{"formula": "Sr2Ag2PBi", "sg": "P3m1", "xc": "r2SCAN", "electronic DOS in a window of about ±0.2 eV centered on the Fermi energy [states/eV per atom]": 0.029}
{"formula": "scheelite-type BaMoO4", "sg": "I41/a", "case": "(001) surface, 12.6 Å film", "xc": "LDA", "remark": "doubtful: it includes the strain energy of another functional's geometry", "surface energy σ [J/m2]": 0.58}
{"formula": "Sc6Si2GeBr6", "sg": "C2/m", "xc": "PET-OMat-S (machine-learned potential)", "remark": "doubtful: it includes the strain energy of another functional's geometry", "E_mix (ref. Sc2GeBr2 and Sc2SiBr2, both R-3m) [meV per atom]": -0.164}
{"formula": "Y-Pt-Al compound Y2PtAl", "sg": "P4/mmm", "case": "(110) surface plane, thickness t = 10.0 Å", "xc": "HSE06", "workfunction [eV]": 3.53}
{"formula": "RbBrF2", "sg": "R-3m", "xc": "r2SCAN+D3(BJ)", "electron effective mass m* [m_0]": 1.14}
{"formula": "indium mercury telluride (In6HgTe4)", "sg": "P-1", "case": "(110) surface plane, thickness t = 8.1 Å", "xc": "HSE12", "remark": "doubtful: this k-mesh is coarse for a metal", "valence band maximum below the vacuum level [eV]": 4.84}
{"formula": "Rb2NbBr4I2", "sg": "I4/mmm", "case": "neutral I vacancy defect (Vac(I)), 36-atom cell, μi = μi(pure element)", "xc": "r2SCAN+SOC", "remark": "doubtful: it includes the strain energy of another functional's geometry", "E_f [eV]": 2.15}
{"formula": "niobium boride (Nb3B2)", "sg": "P4/mbm", "case": "Au dopant on a Nb site (Au(Nb)) (6-fold site), sublattice concentration 1/18", "xc": "PET-MAD-S 1.6 (machine-learned potential)", "ΔE_sub [eV]": 3.86}
{"formula": "lithium iron tungsten oxide (LiFeW2O8)", "sg": "C2/c", "case": "Sn dopant on a Fe site (Sn(Fe)), sublattice concentration 1/4", "xc": "PBEsol", "remark": "not the ground state; doubtful: two programs disagree under PBEsol", "ΔE_sub [eV]": -1.38}
{"formula": "Ti2Cr2C3", "sg": "R-3m", "case": "(10-11) surface, 12.7 Å film", "xc": "PBEsol", "workfunction [eV]": 4.47}
{"formula": "Mg2Sc3Ni3", "sg": "P63/mcm", "case": "neutral Sc-on-Mg antisite, 32-atom cell", "xc": "r2SCAN", "electronic DOS in a window of about ±0.4 eV centered on the Fermi energy [states/eV per atom]": 0.785}
{"formula": "hafnium nickel silicide (Hf3Ni2Si4)", "sg": "C2/m", "case": "(110) surface plane, thickness t = 10.7 Å", "xc": "HISS+SOC", "remark": "doubtful: it includes the strain energy of another functional's geometry", "surface energy σ [J/m2]": 2.05}
{"formula": "barium silver nitride (Ba4Ag2N)", "sg": "P21/m", "case": "(010) surface plane, thickness t = 3.8 Å", "xc": "optB88-vdW", "remark": "doubtful: the cells may differ in a second way, such as a distortion that only some of them made, so their differences needn't come from the stated change", "workfunction [eV]": 2.37}
{"formula": "SrAg2GaSi", "sg": "I4mm", "case": "(100) surface, 6.7 Å film", "xc": "PET-OMat-S (machine-learned potential)", "surface energy σ [J/m2]": 0.74}
{"formula": "Na2PdZnO4", "sg": "P2/m", "xc": "PBEsol", "remark": "doubtful: the gap is so narrow that the bands may be inverted", "electron effective mass m* [m_0]": 0.60}
{"formula": "CsCdN3O6", "sg": "R3", "case": "neutral N interstitial (N(i)), 33-atom host supercell", "xc": "GW (G₀W₀@r2SCAN)", "calculated electronic gap between occupied and empty levels [eV]": 2.750}
{"formula": "Mg-Zn-In compound Mg5Zn2In", "sg": "Fmmm", "case": "neutral Mg interstitial (Mg(i)), 32-atom host supercell", "xc": "HSE06", "electronic DOS in a window of about ±0.4 eV centered on the Fermi energy [states/eV per atom]": 0.339}
{"formula": "ZrCo3B2", "sg": "R-3m", "case": "W substituting for Zr (site 1 of 2), 1 in 6", "xc": "PBEsol", "electronic DOS in a window of about ±0.4 eV centered on the Fermi energy [states/eV per atom]": 0.523}
{"formula": "Sc-Ru-Bi compound Sc2RuBi", "sg": "P4/mmm", "case": "(110) surface plane, thickness t = 9.2 Å", "xc": "r2SCAN", "average nearest-neighbor distance ⟨dNN⟩ [Å]": 2.819, "geometric slab thickness excluding atomic radii [Å]": 7.534, "shortest nearest-neighbor distance [Å]": 2.544}
{"formula": "trigonal K2SiH6", "case": "neutral H vacancy defect (Vac(H)), 54-atom host supercell", "xc": "HSEsol", "calculated widest band gap in the vicinity of the Fermi level [eV]": 1.892, "calculated electronic gap between occupied and empty levels [eV]": 0.467, "total magnetic moment per cell [μB]": 1, "largest local magnetic moment (spin contribution) [μB]": 0.049}
{"formula": "Sr-Ni-Ga compound SrNi2Ga9", "sg": "P6/mmm", "case": "Pb dopant on a Ga site (Pb(Ga)) (2-fold site), sublattice concentration 1/18", "xc": "r2SCAN+SOC", "electronic DOS in a window of about ±0.4 eV centered on the Fermi energy [states/eV per atom]": 0.351}
{"formula": "La4CoPd3Ge4N4", "sg": "I-42m", "xc": "PBEsol", "calculated bandgap [eV]": 0.00}
{"formula": "Ru-Pt-Cu-Al compound RuPt4Cu2Al", "sg": "P4/mmm", "case": "neutral Al on the Ru site (Al(Ru)), 32-atom cell, μi = μi(pure element)", "xc": "PET-MAD-S 1.6 (machine-learned potential)", "E_f [eV]": -3.28}
{"formula": "RhAsTe", "case": "thin film exposing the (001) face, with a thickness of about 12 Å", "xc": "WC", "valence band maximum below the vacuum level [eV]": 4.79}
{"formula": "potassium rubidium thorium selenide (K5Rb3Th2Se8)", "sg": "P1", "xc": "PBEsol", "cell volume per atom [Å³ per atom]": 37.2}
{"formula": "calcium antimonide (Ca5Sb3)", "sg": "P63/mcm", "xc": "PBEsol", "electronic DOS in a window of about ±0.4 eV centered on the Fermi energy [states/eV per atom]": 0.322}
{"formula": "Mg2Ga", "sg": "P63/mmc", "case": "Li substituting for Mg, 1 in 36", "xc": "WC", "remark": "doubtful: it includes the strain energy of another functional's geometry", "ΔE_sub [eV]": -0.17}
{"formula": "CdSiAsP", "sg": "I212121", "xc": "HISS", "remark": "doubtful: it includes the strain energy of another functional's geometry", "E_mix (ref. CdSiP2 and CdSiAs2, both I-42d) [meV per atom]": 7.034}
{"formula": "YBiSb4O8BrCl", "sg": "I4mm", "xc": "HSE06", "remark": "doubtful: it includes the strain energy of another functional's geometry", "enthalpy of formation [eV atom⁻¹]": -1.62}
{"formula": "Pb4Sn2S3Se3", "sg": "Pmm2", "case": "neutral S vacancy (site 1 of 3), 24-atom cell", "xc": "HSE06", "remark": "doubtful: the k-mesh, or the interpolation on it, may be too coarse", "calculated electronic gap between occupied and empty levels [eV]": 0.106}
{"formula": "SrPb2Te3", "sg": "P-3m1", "case": "(11-20) surface, 6.9 Å film", "xc": "HSE06", "average nearest-neighbor distance ⟨dNN⟩ [Å]": 3.109, "geometric slab thickness excluding atomic radii [Å]": 4.633, "shortest nearest-neighbor distance [Å]": 3.033}
{"formula": "α′-Ga2S3", "sg": "Cc", "case": "Bi dopant on a S site (Bi(S)) (site 2 of 3), sublattice concentration 1/18", "xc": "LDA", "remark": "doubtful: it includes the strain energy of another functional's geometry", "ΔE_sub [eV]": 2.34}